Formula	Space group	Case	Theory	Remark	Electron work function [eV]	experimental value
(100) monoclinic Ti3MoN2 surface	C2/m, monoclinic	d_slab = 8.5 Å	r2SCAN	-	3.29	-
(100) tetragonal NbFeNi2 surface	I4/mmm, tetragonal	d_slab = 9.0 Å	optB86b-vdW	-	4.51	-
dicobalt triselenide	-	(0001) thin film, approximately 10 Å thick, with Fe on the outermost Co sites	OFR2	doubtful: the cells may differ in a second way, such as a distortion that only some of them made, so their differences needn't come from the stated change	5.14	-
(10-10) trigonal NiCu2Zn3 surface	P-3m1, trigonal	d_slab = 3.5 Å	BEEF-vdW	-	4.09	-
(001) orthorhombic NiAu6Cu5 surface	Immm, orthorhombic	d_slab = 17.9 Å	PBEsol	-	5.04	-
(100) triclinic Ag7Cu2 surface	P-1, triclinic	d_slab = 9.3 Å	HSE06	doubtful	4.03	-
(100) tetragonal SrRh2SiAs surface	I4mm, tetragonal	d_slab = 6.2 Å	r2SCAN	-	3.87	-
MgHfZrAg	P4mm	(110) surface, 11.1 Å film	PBEsol	-	3.85	-
HfNAt	-	point defect O_N in a sheet, substitution level 1/8	PBEsol	doubtful	3.32	-
HfAuN	-	(010) thin film, ca. 10 Å thick, in the ordered crystal's own setting, outermost Au sites occupied by Ag	r2SCAN	-	3.65	-
(11-20) trigonal LaZrPd2Sb2 surface	P-3m1, trigonal	d_slab = 9.1 Å	TM	-	3.67	-
(10-11) hcp aluminium surface	-	d_slab = 15.3 Å	rev-vdW-DF2	-	4.32	Al (Fm-3m): work function 4.2 eV (average value)
triclinic AuBi2F12	P-1, triclinic	ultrathin sheet, 1L	r²SCAN+D3(BJ)	-	9.47	-
HfZr4CN4	Imm2	(010) surface, 9.1 Å film	optPBE-vdW	-	2.62	-
Mn4GaC2As	P-6m2	(11-20) surface, 5.8 Å film	LDA	-	4.62	-
Ru3Ga2Al	Cmmm	(100) surface, 8.4 Å film	r²SCAN+SOC	-	4.73	-
(100) orthorhombic PtAu surface	Cmmm, orthorhombic	d_slab = 6.9 Å	PBEsol	-	5.02	-
IrCoGe2	P4/mmm	(110) surface, 8.2 Å film	r2SCAN	doubtful	4.82	-
(010) orthorhombic Nb4Ni surface	Fmmm, orthorhombic	d_slab = 6.4 Å	PBEsol	-	4.47	-
(010) monoclinic Ba2AgCu surface	P21/m, monoclinic	d_slab = 6.9 Å	r²SCAN+rVV10	-	2.51	-
(110) tetragonal TaRuO4 surface	I41md, tetragonal	d_slab = 9.6 Å	PBEsol	doubtful	6.23	-
La6NO5	C2/m	(010) surface, 5.4 Å film	PBEsol	-	2.35	-
(001) monoclinic TaMo2Si6 surface	C2/m, monoclinic	d_slab = 9.0 Å	r2SCAN	-	4.14	-
(100) orthorhombic AgCu2Al surface	Pmmn, orthorhombic	d_slab = 12.9 Å	r2SCAN	-	4.82	-
ZrSnS2Se2	-	point defect Al_Sn in a sheet, in-plane strain εxx = εyy = -0.5%, 16.7% Al	LDA	doubtful	6.34	-
(100) orthorhombic Co3Ni surface	Pmmn, orthorhombic	d_slab = 6.0 Å	PBEsol	-	5.13	-
diiron carbide	-	(010) thin film, with a thickness of about 10 Å	r2SCAN	doubtful	4.70	-
(110) cubic TaMoNiAl surface	F-43m, cubic	d_slab = 6.5 Å	r²SCAN+rVV10	-	4.60	-
Mg3La3PdIn2	P-62m	(10-10) surface, 19.8 Å film	PBEsol	-	3.08	-
(110) cubic IrRhZnAl surface	F-43m, cubic	d_slab = 8.4 Å	r2SCAN	-	4.82	-
(110) tetragonal V5W4Ru surface	P4/mmm, tetragonal	d_slab = 8.6 Å	PBEsol	-	4.83	-
Ti3Pd2	P4/mmm	(101) surface, 11.2 Å film	PBEsol	-	4.15	-